Calculated properties

crystal & space group & system & functional & remark & result & lab value \\
\hline
Cs$_{2}$PoBr$_{6}$ & Fm$\bar{3}$m & - & r2SCAN+rVV10 & - & density 4.82 g/cm³; energy above competing phases -129 meV/atom; cohesive energy 2.76 eV/atom & density 4.75 g/cm³ (face-centered cubic) \\
Co$_{3}$O(HPO$_{4}$)(PO$_{4}$)(OH) & P1 & - & r2SCAN+U & - & volume 10.0 Å³/atom & - \\
Lu2MnS4 & Fd-3m & - & DFT-PBE & - & energy of formation -1.61 eV/atom & - \\
SrSiO3 & Pbcm & - & r2SCAN+rVV10 & - & energy of formation -3.25 eV/atom & SrSiO3 (C2/c): formation enthalpy -1633.9 kJ/mol (298 K) \\
fergusonite gadolinium niobate & - & - & r2SCAN+rVV10 & - & density 6.93 g/cm³; energy above competing phases -117 meV/atom; cohesive energy 7.21 eV/atom & - \\
Ba$_{2}$BiAt & P6$_{3}$/mmc & - & r2SCAN+rVV10 & - & density 6.01 g/cm³; energy above competing phases 12 meV/atom & - \\
Cs3Au2Br & P4/mmm & - & DFT-HSE06 & - & calculated least direct gap 2.49 eV & - \\
Ag$_{5}$Zn$_{2}$Fe$_{3}$O$_{10}$ & C2/m & element: Fe & PBEsol+U+V & - & mean U by linear response 7.79 eV; mean V to the ligands by linear response 1.19 eV; d share of the valence-band top by PBEsol+U+V 38 % & - \\
K$_{2}$LiCrCl$_{6}$ & P$\bar{3}$m1 & - & r2SCAN+U & - & energy of formation -1.90 eV/atom & - \\
CsNaH$_{2}$ & P4/nmm & - & DFT-HSE06 & - & calculated least direct gap 4.06 eV & - \\
Tl$_{2}$MoF$_{6}$ & I4/mmm & - & r2SCAN+U & the magnetic order is undecided & largest atomic moment 1.09 μB; magnetisation 0.14 T; lead of parallel spins over the best other order 0.0 meV per magnetic atom & - \\
LiZr$_{2}$Sb$_{3}$ & P$\bar{4}$m2 & - & DFT-r2SCAN & - & shear modulus 39 GPa; Young's modulus 102 GPa & - \\